First-principles data

| crystal | space group | case | theory | remark | result |
|---|---|---|---|---|---|
| alpha-quartz SiO2 | - | defect pair of the copper interstitial and carbon replacing silicon, charge 0, spin 1/2, about C2 symmetry, nucleus: O with 2 Si at 1.61 Å, 3.14 Å from the atom with the most spin, mean of 2 alike | hybrid DFT (HSE06) | - | isotropic ¹⁷O hyperfine coupling a -0.98 MHz; axial ¹⁷O hyperfine coupling b (A∥ = a + 2b) -0.57 MHz; quadrupole coupling eQVzz/h of ¹⁷O -5.46 MHz; field-gradient asymmetry η 0.17; net spin on the atom (in its Voronoi cell) 0.003 electrons; net p spin on the atom (in its PAW sphere) 0.002 electrons |
| α-Al2O3 | R-3c | interstitial H next to interstitial H, charge -1, spin 1/2, about C1 symmetry, nucleus: O with 4 Al at 1.88 to 1.98 Å and 1 H at 2.01 Å, 2.01 Å from the atom with the most spin | DD-PBE0 on HSE06 geometries | this charge is never the stable one | isotropic ¹⁷O hyperfine coupling a -41.7 MHz; axial ¹⁷O hyperfine coupling b (A∥ = a + 2b) -9.93 MHz; quadrupole coupling eQVzz/h of ¹⁷O 2.35 MHz; net spin on the atom (in its Voronoi cell) 0.053 electrons |
| monoclinic HfO2 | P2_1/c, no. 14 | lanthanum replacing hafnium, charge +1, spin 1, about C1 symmetry, nucleus: O with 1 O at 2.10 Å and 4 Hf at 2.20 to 2.45 Å, 2.1 Å from the atom with the most spin | hybrid DFT (HSE06) | a lower, rearranged state exists | isotropic ¹⁷O hyperfine coupling a -37.3 MHz; axial ¹⁷O hyperfine coupling b (A∥ = a + 2b) -36.4 MHz; quadrupole coupling eQVzz/h of ¹⁷O -7.12 MHz; field-gradient asymmetry η 0.06; net spin on the atom (in its Voronoi cell) 0.447 electrons; net s spin on the atom (in its PAW sphere) 0.012 electrons |
| baddeleyite (ZrO2) | - | nitrogen replacing oxygen, charge 0, spin 1/2, on the O site with 3 Zr at a mean 2.09 Å, about C1 symmetry, nucleus: O with 3 Zr at 2.05 to 2.15 Å, 2.83 Å from the atom with the most spin | hybrid DFT (HSE06) | this charge is never the stable one | isotropic ¹⁷O hyperfine coupling a -5.57 MHz; axial ¹⁷O hyperfine coupling b (A∥ = a + 2b) -4.15 MHz; net spin on the atom (in its Voronoi cell) 0.024 electrons; net s spin on the atom (in its PAW sphere) 0.001 electrons; net p spin on the atom (in its PAW sphere) 0.020 electrons |
| cubic In2O3 | - | defect pair of a vacancy on the indium sublattice and magnesium replacing indium, charge 0, spin 1, on the In site with 6 O at a mean 2.18 Å and the In site with 6 O at a mean 2.19 Å, about C1 symmetry, nucleus: O with 1 O at 1.21 Å, 1.21 Å from the atom with the most spin | PBEsol on HSE06 geometries | - | isotropic ¹⁷O hyperfine coupling a -17.9 MHz; axial ¹⁷O hyperfine coupling b (A∥ = a + 2b) 39.3 MHz; quadrupole coupling eQVzz/h of ¹⁷O -9.34 MHz; net spin on the atom (in its Voronoi cell) 0.878 electrons |
| wurtzite ZnO | P6_3mc, no. 186 | defect pair of nitrogen replacing oxygen and copper replacing zinc, charge +2, spin 1, about Cs symmetry, nucleus: O with 1 Cu at 1.85 Å and 3 Zn at 1.96 to 2.00 Å, 2.99 Å from the atom with the most spin, mean of 2 alike | DD-PBE0 on HSE06 geometries | - | isotropic ¹⁷O hyperfine coupling a -10.9 MHz; axial ¹⁷O hyperfine coupling b (A∥ = a + 2b) -6.71 MHz; quadrupole coupling eQVzz/h of ¹⁷O -1.12 MHz; net spin on the atom (in its Voronoi cell) 0.071 electrons |
| MgO | Fm-3m | B on Mg's site, charge 0, spin 1/2, about C3v symmetry, nucleus: O with 5 Mg at 1.96 to 2.06 Å, 2.76 Å from the atom with the most spin, mean of 3 alike | r²SCAN on HSE06 geometries | in a test radical the isotropic part was over 25% off the all-electron value | isotropic ¹⁷O hyperfine coupling a -43.7 MHz; axial ¹⁷O hyperfine coupling b (A∥ = a + 2b) -4.89 MHz |
| monoclinic InGaZnO4 | P2/m, no. 10 | osmium replacing gallium, Ga and Zn ordered in rows, charge +2, spin 1/2, about Cs symmetry, nucleus: O with 1 Os at 1.98 Å and 3 In at 2.25 to 2.28 Å, 1.98 Å from the atom with the most spin | hybrid DFT (HSE06) | - | isotropic ¹⁷O hyperfine coupling a -3.12 MHz; axial ¹⁷O hyperfine coupling b (A∥ = a + 2b) -9.71 MHz; quadrupole coupling eQVzz/h of ¹⁷O -3.77 MHz; field-gradient asymmetry η 0.43; net spin on the atom (in its Voronoi cell) 0.058 electrons; net s spin on the atom (in its PAW sphere) 0.001 electrons |
| monoclinic HfZrO4 | Pc, no. 7 | vacancy on the zirconium sublattice, polar orthorhombic phase, Hf and Zr in alternate (001) planes, charge -1, spin 1/2, about C1 symmetry, nucleus: O with 1 O at 1.32 Å and 1 Hf at 2.39 Å, part of the defect and with the most spin | DD-PBE0 on HSE06 geometries | the state is in doubt | isotropic ¹⁷O hyperfine coupling a -48.1 MHz; axial ¹⁷O hyperfine coupling b (A∥ = a + 2b) -102 MHz; quadrupole coupling eQVzz/h of ¹⁷O 16.6 MHz; net spin on the atom (in its Voronoi cell) 0.597 electrons |
| β-Ga2O3 | C2/m, no. 12 | chromium replacing gallium, charge 0, spin 3/2, on the Ga site with 6 O at a mean 2.00 Å, about Cs symmetry, nucleus: O with 2 Ga at 1.83 Å and 1 Cr at 1.96 Å, 1.96 Å from the atom with the most spin | hybrid DFT (HSE06) | - | isotropic ¹⁷O hyperfine coupling a 3.71 MHz; axial ¹⁷O hyperfine coupling b (A∥ = a + 2b) -1.16 MHz; quadrupole coupling eQVzz/h of ¹⁷O 6.40 MHz; field-gradient asymmetry η 0.11; net spin on the atom (in its Voronoi cell) 0.029 electrons; net s spin on the atom (in its PAW sphere) -0.001 electrons |
| tetragonal HfSiO4 | I4_1/amd, no. 141 | aluminum replacing silicon, charge 0, spin 1/2, about Cs symmetry, nucleus: O with 1 Si at 1.63 Å and 2 Hf at 2.12 to 2.27 Å, 2.8 Å from the atom with the most spin, mean of 2 alike | r²SCAN on HSE06 geometries | a lower, rearranged state exists; in a test radical the isotropic part was over 25% off the all-electron value | isotropic ¹⁷O hyperfine coupling a -4.11 MHz; axial ¹⁷O hyperfine coupling b (A∥ = a + 2b) -4.84 MHz |
| rutile SnO2 | - | defect pair of a vacancy on the oxygen sublattice and aluminum replacing tin, charge +2, spin 1/2, about Cs symmetry, nucleus: O with 1 Al at 1.91 Å and 2 Sn at 2.12 to 2.13 Å, 2.63 Å from the atom with the most spin, mean of 2 alike | hybrid DFT (HSE06) | - | isotropic ¹⁷O hyperfine coupling a -9.46 MHz; axial ¹⁷O hyperfine coupling b (A∥ = a + 2b) -9.29 MHz; quadrupole coupling eQVzz/h of ¹⁷O 5.71 MHz; field-gradient asymmetry η 0.10; net spin on the atom (in its Voronoi cell) 0.052 electrons; net s spin on the atom (in its PAW sphere) 0.002 electrons |